First-principles data

According to r²SCAN ΔSCF on r²SCAN+rVV10 geometries, a Si atom (in C4H11O3Si; bonded to 3 O, and to 2 O of the surface) of the adsorbed product of the step O-Si(OEt)3* + H2O → O-Si(OH)(OEt)2* + EtOH (earlier: Si(OEt)4 binds at O-H and loses OEt as EtOH) on hydroxylated ($\bar{1}$11) surface of monoclinic HfO$_2$ with 2.3 terminal and 2.3 bridging OH groups per nm² (coverage 0.76 per nm²) (remark: not checked against measurements; the product may have lower forms) has a core-level Si 2p3/2 binding-energy shift (relative to Si bonded to 4 O in gaseous Si(OEt)4) of -0.25 eV, an initial-state part of the Si 2p3/2 shift (relative to Si bonded to 4 O in gaseous Si(OEt)4) of 1.03 eV and a final-state (screening) part of the Si 2p3/2 shift (relative to Si bonded to 4 O in gaseous Si(OEt)4) of -1.28 eV.

According to HSE06 ΔSCF on r²SCAN+rVV10 geometries, a Si atom (bonded to 3 H and Si; 2.1 Å above the adsorbate-free surface's top heavy atom) of intact adsorbed Si2H6 on bare β-Si3N4(0001) (coverage 0.67 per nm²) (remark: not checked against measurements; the surface is metastable, as it has a lower form; at best metastable, as a reacted form is lower) has a Si 2p3/2 core-level shift with respect to Si bound to 3 H and another Si in gaseous Si$_2$H$_6$ of 0.22 eV.

At the HSE06 ΔSCF on r²SCAN+rVV10 geometries level, a Si atom (in Cl3Si; bonded to 3 Cl) of the adsorbed product of the step SiCl3* → SiCl2* + Cl* (earlier: Si2Cl6 dissociates at its bond to SiCl3; SiCl3 = trichlorosilyl) on clean (0001)-oriented α-Al$_2$O$_3$ surface (coverage 0.73 per nm²) (remark: not checked against measurements; the product may have lower forms) shows a Si 2p3/2 core-level shift with respect to Si bound to 3 Cl and another Si in gaseous Si$_2$Cl$_6$ of -1.94 eV.

At the r²SCAN ΔSCF on r²SCAN+rVV10 geometries level, a Si atom (in ClH2Si; bonded to 2 H and Cl, and to Pt of the surface) of the adsorbed product of the step SiH2Cl2 → SiH2Cl* + Cl* on clean Pt(111) (coverage 0.94 per nm²) (remark: not checked against measurements; the program warned about the relaxation's electronic state; the product may have lower forms) shows a vacuum-referenced Si 2p3/2 binding-energy shift (work function of the adsorbate-free surface added) vs. gas-phase SiH$_2$Cl$_2$ (Si bonded to 2 H and 2 Cl) of -2.91 eV, an initial-state ΔBE of Si 2p3/2 (reference: Si bonded to 2 H and 2 Cl in SiH$_2$Cl$_2$ vapor, work function of the adsorbate-free surface added) of -0.07 eV and a final-state (screening) part of the Si 2p3/2 shift (relative to Si bonded to 2 H and 2 Cl in gaseous SiH2Cl2, after adding the adsorbate-free surface's work function) of -2.84 eV.

According to r²SCAN ΔSCF on r²SCAN+rVV10 geometries, a Si atom (in ClH2Si; bonded to 2 H and Cl, and to 4 Cu of the surface) of the adsorbed product of the step SiH2Cl2 → SiH2Cl* + Cl* on clean Cu(100) (coverage 0.99 per nm²) (remark: not checked against measurements; the product may have lower forms) has a vacuum-referenced Si 2p3/2 binding-energy shift (work function of the adsorbate-free surface added) vs. gas-phase SiH$_2$Cl$_2$ (Si bonded to 2 H and 2 Cl) of -3.74 eV, an initial-state ΔBE of Si 2p3/2 (reference: Si bonded to 2 H and 2 Cl in SiH$_2$Cl$_2$ vapor, work function of the adsorbate-free surface added) of -0.29 eV and a final-state (screening) part of the Si 2p3/2 shift (relative to Si bonded to 2 H and 2 Cl in gaseous SiH2Cl2, after adding the adsorbate-free surface's work function) of -3.45 eV.

According to PBEsol ΔSCF on r²SCAN+rVV10 geometries, a Si atom (bonded to 2 H and 2 N, and to O of the surface) of intact adsorbed SiH2(NEt2)2 on hydroxylated monoclinic ZrO$_2$($\bar{1}$11) surface (4.5 bridging OH/nm²) (coverage 0.75 per nm²) (remark: not checked against measurements; a bond of the surface opens) has a Si 2p3/2 core-level binding-energy shift relative to Si bonded to 2 H and 2 N in gaseous SiH2(NEt2)2 of -0.44 eV.

According to HSE06 ΔSCF on r²SCAN+rVV10 geometries, a Si atom (in C3H9Si; bonded to 3 C, and to O of the surface) of reacted SiMe3Cl (split into C3H9Si (on O) and Cl (on Ti)) on bare rutile TiO2(110) (coverage 0.87 per nm²) (remark: not checked against measurements; other products may be lower) has a Si 2p3/2 CLS (ref.: Si bonded to 3 C and 1 Cl in gas-phase TMSCl) of -0.78 eV.

According to RPBE ΔSCF on r²SCAN+rVV10 geometries, a Si atom (in Cl3Si; bonded to 3 Cl, and to 2 Rh of the surface) of the adsorbed product of the step SiCl4 → SiCl3* + Cl* on bare Rh(111) (coverage 1.01 per nm²) (remark: not checked against measurements; the product may have lower forms) has an E$_B$(Si 2p3/2) + Φ(adsorbate-free surface) − E$_B$(Si 2p3/2 of Si bonded to 4 Cl in gas-phase SiCl$_4$) of -3.57 eV.

At the r²SCAN ΔSCF on r²SCAN+rVV10 geometries level, a Si atom (bonded to 2 H and 2 I, and to N of the surface) of intact adsorbed SiH2I2 on Si(100)-(2×1):H,NH$_2$ with one of each on every dimer and all NH$_2$ along the same edge of the row (coverage 0.85 per nm²) (remark: not checked against measurements; at best metastable, as a reacted form is lower) shows a Si 2p3/2 XPS chemical shift vs. Si bonded to 2 H and 2 I in SiH$_2$I$_2$ vapor of -2.53 eV, an initial-state Si 2p3/2 binding-energy shift vs. Si bound to 2 H and 2 I in SiH$_2$I$_2$(g) of -0.98 eV and a screening part of the silicon 2p3/2 core-level shift measured from Si with 2 H and 2 I bonded neighbours in SiH$_2$I$_2$ vapour of -1.55 eV.

At the r²SCAN ΔSCF on r²SCAN+rVV10 geometries level, a Si atom (in Cl3Si; bonded to 3 Cl, and to O of the surface) of reacted SiCl4 (split into Cl3Si (on O) and Cl (on In)) on bare (111) slab of bixbyite-phase In$_2$O$_3$ (coverage 0.56 per nm²) (remark: not checked against measurements; other products may be lower) shows a shift in Si 2p3/2 core ionisation energy relative to silicon attached to 4 Cl in SiCl$_4$ gas of -1.37 eV, an initial-state Si 2p3/2 chemical shift referenced to Si bonded to 4 Cl atoms in the free SiCl$_4$ molecule of -0.34 eV and a core-hole screening part of the Si 2p3/2 CLS relative to Si coordinated to 4 Cl in an isolated SiCl$_4$ molecule of -1.03 eV.

At the HSE06 ΔSCF on r²SCAN+rVV10 geometries level, a Si atom (in SiH3; bonded to 3 H, and to Si of the surface) of reacted Si2H6 (split into SiH3 (on Si) and SiH3 (on Ge)) on Si$_{0.5}$Ge$_{0.5}$(100)-p(2×2) (clean, asymmetric-dimer model) (coverage 0.82 per nm²) (remark: not checked against measurements; one random arrangement of the alloy; other products may be lower) shows a Si 2p3/2 core-level shift with respect to Si bound to 3 H and another Si in gaseous Si$_2$H$_6$ of -1.80 eV.

According to HSE06 ΔSCF on r²SCAN+rVV10 geometries, a Si atom (in C4H13N2Si; bonded to H and 2 N, and to O of the surface) of the adsorbed product of the step SiH(NMe2)3 → SiH(NMe2)2* + NMe2* on bare wurtzite ZnO(10-10) (coverage 0.75 per nm²) (remark: not checked against measurements; the product may have lower forms) has a Si 2p3/2 XPS binding-energy shift relative to Si bonded to H and 3 N in SiH(NMe2)3 vapour of 1.10 eV.